{"formula": "polar orthorhombic Hf0.5Zr0.5O2 (Pca2₁) with N on 3.12% of anion sites, charge-compensated by vacancies on 1.56% of O sites", "case": "(111) film, biaxial strain ε = 0%, one quasi-random cation arrangement in a Hf16Zr16O61N2 cell", "xc": "r²SCAN+rVV10", "effective coordination number of N": 3.8, "mean bond length of N [Å]": 2.131}